formula  system  method  remark  ⁷¹Ga C_Q [MHz]  electric field gradient asymmetry parameter
amorphous InGaZnO<sub>4</sub> cooled from the melt at 3 K/ps  Ga atom (bonded to 6 O at 1.95 to 2.05 Å), quenched, defect-free, sample ID 5  r²SCAN  such values missed their lab check; a learned potential made the glass; the sign means little, as η is near 1  -7.5  0.91